[PBEsol] NbTe4 (space group C2/c, #15), substitutional Rh impurity at the Nb site, 1 in 8: unit-cell parameter a = 9.173 angstrom, length of lattice vector b = 9.165 angstrom, lattice constant c = 6.866 angstrom, avg. dopant–NN distance (8 neighbors) = 2.909 angstrom, volume change per atom = 0.209 %
[r2SCAN] Nb6MoCr (space group I4/mmm): unit-cell parameter a = 4.542 angstrom, lattice constant c = 13.07 angstrom